Computed values

[r2SCAN+rVV10 with HSE06 band edges] Nb2PS10 (P21212), Vac_S defect, 4c site (0.17, 0.11, 0.6) (remark: From another starting structure this defect rearranged the whole cell, so a lower form exists, its energies are upper limits, and its levels may be wrong): zero-phonon line (ZPL) for hole capture at q = -1 = 2.14 eV, Franck–Condon shift for hole capture at charge -1 = 0.11 eV, average vibrational quantum for hole capture by a center of charge -1 = 39 meV, lower bound on the Huang–Rhys factor S for hole capture in charge state -1 = 2.8, classical barrier height E_b for nonradiative h⁺ capture at q = -1 = 9.46 eV, free-to-bound emission peak (radiative hole capture, initial q = -1) = 2.03 eV
[r2SCAN with HSE06 band edges] AlSiO3 (P-31m), C_O defect, Δμ at the growth limit of lowest defect ΔH_f: defect formation energy with E_F halfway between the VBM and CBM = 4.43 eV
[DFT-r2SCAN] Ti3TaC4 (Pm-3m), (210) surface, ending in TiTaC2 over Ti2C2: vacuum work function = 3.8 eV
[r2SCAN with HSE06 band edges] Zn4P6N12S (I-43m), N_S defect: FWHM at 300 K of the luminescence from electron capture by a centre of charge 0 = 0.80 eV
[DFT-r2SCAN] SnRuTe(100) slab (P21/c), top layer Te, then Ru, from the bulk band edges: electron affinity χ = 4.7 eV
[r2SCAN+U] bismuth nickel manganese oxide(111) slab (C2/c), top layer O (out of Bi2O2), then Bi2O (out of Bi2O2) and O: specific surface energy = 0.8 J/m²
[DFT-r2SCAN] Mg2RhPt (Fm-3m), (100) surface, ending in half a plane of RhPt over 2 Mg: specific surface energy = 2.0 J/m²
[DFT-r2SCAN] ruthenium dioxide (Pa-3), Vac_O^× defect, O-rich: defect formation energy (no ionic relaxation) = 4.12 eV, change in total magnetic moment = 0.1 Bohr magnetons
[DFT-HSE06] Ba3ZnON2 (P4/mmm), C_O defect (remark: further charges may be stable): E(0/1-) - E_VBM = 0.57 eV, E_CBM - E(0/1-) = 0.72 eV
[r2SCAN+rVV10] AgSbO(SeO3)2 (Cmcm): calculated minimum direct energy gap = 2.18 eV, calculated energy gap including spin-orbit interaction = 2.15 eV
[DFT-r2SCAN] Sr2CoZnN(100) slab (P4/mmm), top layer SrZn, then SrCoN: vacuum work function = 3.2 eV
[DFT-r2SCAN] Hf3Nb2Ga3(10-10) slab (P63/mcm), top layer Ga, then Nb: outward displacement of the outermost Ga atoms relative to the slab centre = 0.05 Å
[DFT-r2SCAN] CaZn3(CO3)4(11-23) slab (R32), top layer O, then 2 O, O and Ca, from the bulk band edges: ionisation energy = 6.7 eV
[r2SCAN+rVV10] BaCaCuAl (R3m): saturation magnetic polarisation J_s = 0.054 T, DOS spin polarization at E_F = 35 %
[r2SCAN+U] Mg0.625Ni0.375O (Fm-3m), random alloy: average magnitude of the local Ni spin moment (atomic spheres) = 1.68 Bohr magnetons
[r2SCAN with HSE06 band edges] strontium magnesium molybdate (I4/m), Mo_Mg defect (remark: further charges may be stable): number of unpaired spins in charge state +4 = 0.00, number of unpaired spins in charge state +3 = 1, number of unpaired spins in charge state +1 = 3
[r2SCAN with HSE06 band edges] chalcopyrite zinc germanium phosphide, P_i defect, Δμ at the growth limit of lowest defect ΔH_f: defect formation energy with E_F halfway between the VBM and CBM = 3.40 eV
[DFT-HSE06] K3NdV2O8(100) slab (P21/m), top layer a half-occupied layer of K, then O, from the bulk band edges (remark: 4f levels left out): ionisation energy = 5.8 eV
[r2SCAN with HSE06 band edges] AlN (F-43m), Mg on Al's site, in the growth that favours it most (remark: further charges may be stable): defect formation energy with E_F halfway between the VBM and CBM = 1.31 eV
[DFT-HSE06] SrGaAlS4 (P4/nbm), F_S defect (remark: further charges may be stable): E(1+/1-) - E_VBM = 2.88 eV, E_CBM - E(1+/1-) = 0.86 eV
[DFT-r2SCAN] Pr2SiO4(CN2) (P-1), (010) facet, top layer N, then O (remark: 4f levels left out): filled surface-state position with respect to the VB maximum = 0.16 eV, mean in-plane tensile surface stress = 2.0 N/m
[DFT-r2SCAN] BaZnMo2O8(10-10) slab (P-3m1), top layer O (out of MoO2), then MoO (out of MoO2) and 2 O: specific surface energy = 0.5 J/m²
[DFT-HSE06] ordered Ga0.875Al0.125Sb(110) slab (F-43m), top layer Ga3AlSb4, then Ga4Sb4, from the bulk band edges: electron affinity χ = 3.9 eV
[r2SCAN+rVV10 with HSE06 band edges] ordered Hg0.25Cd0.75S (P-43m), Vac_Cd defect, Δμ at the growth limit of lowest defect ΔH_f (remark: further charges may be stable): defect formation energy with E_F halfway between the VBM and CBM = 2.08 eV
[r2SCAN+rVV10 with HSE06 band edges] C15H13ClN2O2S (P-1), Vac_S defect, in equilibrium with the host's decomposition products: defect formation energy with E_F halfway between the VBM and CBM = 1.76 eV
[DFT-r2SCAN] baddeleyite (zirconia), (Ca_Zr + Sr_Zr) complex (remark: the host may rearrange around Ca_Zr–Sr_Zr(-2)): E(2-/4-) - E_VBM = 1.32 eV
[r2SCAN with HSE06 band edges] Ca2LaNbO6 (Pc), Ca_La defect: FWHM at 300 K of the luminescence from electron capture by a centre of charge 0 = 0.74 eV
[DFT-HSE06] Ba3W2O9 (R-3c), W vacancy (remark: further charges may be stable): E(4+/3+) - E_VBM = 0.50 eV, E_CBM - E(4+/3+) = 4.51 eV, E(3+/2+) - E_VBM = 0.92 eV, E_CBM - E(3+/2+) = 4.09 eV, E(2+/1+) - E_VBM = 1.30 eV, E_CBM - E(2+/1+) = 3.71 eV
[r2SCAN with HSE06 band edges] BeCN2 (I-4m2), interstitial H, in the growth that favours it most: defect formation energy with E_F halfway between the VBM and CBM = 1.71 eV
[r2SCAN with HSE06 band edges] karrooite (magnesium dititanate), Mg_i defect, Δμ at the growth limit of lowest defect ΔH_f (remark: further charges may be stable): formation energy in the +2 charge state with the Fermi level at the valence band maximum = -6.17 eV, formation energy in the +1 charge state with the Fermi level at the valence band maximum = -2.18 eV
[r2SCAN+rVV10] MgCl2·H2O(102) slab (Pnma), top layer a half-occupied layer of Cl, then Cl, from the bulk band edges: ionisation energy = 8.3 eV
[DFT-HSE06] diamond cubic silicon, (S_Si + O_i) complex (remark: shallow levels aren't counted): maximum stable charge = 2 e, lowest charge at which the defect is stable = 0 e